HSE06 gives the vacancy–vacancy complex (v_{Si}–v_{O}) in zircon-type hafnium orthosilicate (charge -3, spin 1/2, about Cs symmetry, nucleus: Hf with 7 O at 2.12 to 2.27 Å, with the most spin) a net spin on the atom (in its Voronoi cell) of 0.459 electrons, a net s spin on the atom (in its PAW sphere) of 0.009 electrons, a net p spin on the atom (in its PAW sphere) of 0.011 electrons and a net d spin on the atom (in its PAW sphere) of 0.248 electrons.

HSE06 gives a substitutional aluminum impurity at the lanthanum site in hexagonal lanthanum(III) oxide (P-3m1) (charge -1, spin 1/2, about Cs symmetry, nucleus: La with 7 O at 2.37 to 2.83 Å, 3.9 Å from the atom with the most spin) (remark: the cell is far too small for this state) a net spin on the atom (in its Voronoi cell) of 0.053 electrons, a net p spin on the atom (in its PAW sphere) of 0.002 electrons, a net d spin on the atom (in its PAW sphere) of 0.021 electrons and a net f spin on the atom (in its PAW sphere) of 0.007 electrons.

r2SCAN on HSE06 geometries predicts that the oxygen self-interstitial in cubic yttrium(III) oxide (charge +1, spin 1/2, about C1 symmetry, nucleus: O with 1 O at 1.32 Å and 3 Y at 2.31 to 2.60 Å, 1.32 Å from the atom with the most spin) has a net spin on the atom (in its Voronoi cell) of 0.354 electrons.

DD-PBE0 on HSE06 geometries gives Au on Si's site next to interstitial H in diamond cubic Si (Fd-3m) (charge -1, spin 1/2, about C1 symmetry, nucleus: Au with 1 H at 1.62 Å and 4 Si at 2.39 to 2.45 Å, part of the defect, 2.45 Å from the atom with the most spin) a net spin on the atom (in its Voronoi cell) of 0.153 electrons.

r2SCAN on HSE06 geometries predicts that interstitial B in monoclinic HfO2 (P21/c) (charge 0, spin 1/2, about C1 symmetry, nucleus: Hf with 7 O at 2.04 to 2.23 Å, 2.97 Å from the atom with the most spin) (remark: this charge is never the stable one) has a net spin on the atom (in its Voronoi cell) of 0.019 electrons.

PBEsol on HSE06 geometries gives the hydrogen–hydrogen complex (Hᵢ–Hᵢ) in baddeleyite (zirconium oxide) (charge +1, spin 1/2, about C1 symmetry, nucleus: Zr with 7 O at 2.07 to 2.27 Å, 3.25 Å from the atom with the most spin) (remark: this charge is never the stable one) a net spin on the atom (in its Voronoi cell) of 0.127 electrons.

DD-PBE0 on HSE06 geometries gives the fluorine–fluorine complex (F_{O}–F_{O}) in alpha-quartz silicon dioxide (P3₂21) (charge -1, spin 1/2, about C1 symmetry, nucleus: Si with 3 O at 1.65 to 1.68 Å and 1 Si at 2.35 Å, 2.35 Å from the atom with the most spin) (remark: this charge is never the stable one) a net spin on the atom (in its Voronoi cell) of 0.237 electrons.

r2SCAN on HSE06 geometries predicts that Mg on Sn's site in rutile SnO2 (P42/mnm) (charge 0, spin 1, about C2v symmetry, nucleus: Sn with 6 O at 2.03 to 2.08 Å, 3.58 Å from the atom with the most spin, mean of 4 alike) has a net spin on the atom (in its Voronoi cell) of -0.001 electrons.